Simulation summary

Crystal	System	Method	Remark	Activation barrier (from the adsorbed state) [eV]	Transition-state energy (relative to the separated reactants) [eV]
model SiOCH: methylated a-SiO<sub>2</sub>, 2.8 Si-CH<sub>3</sub> nm⁻², 1.4 OH nm⁻²	reaction O-H* + SnCl4 → O-SnCl3* + HCl, 1.45 nm² cell	optB88-vdW//r²SCAN+rVV10	r2SCAN+rVV10 missed its lab check on barriers; one patch of a glass that a learned potential made; the slab may have a lower form	0.77	0.11